Calculations on Fr2RbNbTe4 (space group I-42m) with DFT-r2SCAN yield a formation energy per atom of -0.97 eV/atom. Calculations on trigonal Sr5PbTe6 (space group P-31m) with N12 yield a mean atomic volume of 36.7 Å³/atom. Calculations on cadmium at the boron position in monoclinic CsBC4N4 (space group C2/c) (1 in 4) with DFT-HSE06 (remark: doubtful: the cell isn't fully relaxed) yield a calculated maximum gap around the Fermi energy of 5.491 eV, a calculated highest occupied to lowest unoccupied eigenvalue gap of 1.361 eV, a net magnetic moment of the simulation cell (spin only) of 1 μB and a largest local magnetic moment (spin contribution) of 0.131 μB. Calculations on the tetragonal FeBi2(101) surface (space group I4/mcm) (10.9 Å film) with DFT-r2SCAN yield a work function Φ of 4.01 eV. With DFT-PBEsol, we obtain for tetragonal CuInSe2 (space group I-42m) an average high-frequency dielectric constant of 7.915 and a polarization-averaged long-wavelength refractive index of 2.813. Experimentally, CuInSe2 (I-42d) has an electronic permittivity of 8.1. Experimentally, CuInSe2 (chalcopyrite, I-42d) has a refractive index of 2.7 (at 1400 nm, 300 K). With mBEEF, we obtain for Ta3Pd (space group Cmmm) (remark: doubtful: it includes the strain energy of another functional's geometry) a formation energy per atom of -0.17 eV/atom. Calculations on a neutral phosphorus vacancy defect (site 1 of 3) in tetragonal Y2RuNi3P4 (space group P-4m2) (30-atom cell, from the pure elements) with PET-MAD-S 1.6 (machine-learned potential) yield an energy of formation of 0.79 eV. Calculations on the orthorhombic YScSb2(100) surface (space group Pmmn) (8.4 Å film) with DFT-PBEsol yield an E_surf of 1.16 J/m^2.